{"compound": "SnS2 (tin(IV) sulfide)", "system": "2D sheet, +4% uniaxial strain along the shortest lattice vector, other dimensions fixed", "method": "PBE", "lowest zone-center optical phonon frequency (negative if imaginary) [cm-1]": 169.7}
{"compound": "RuNiGe2", "space_group": "P4/mmm", "system": "+3% biaxial (001) strain at constant perpendicular cell length", "method": "PBE", "lowest zone-center optical phonon frequency (negative if imaginary) [cm-1]": 72.72}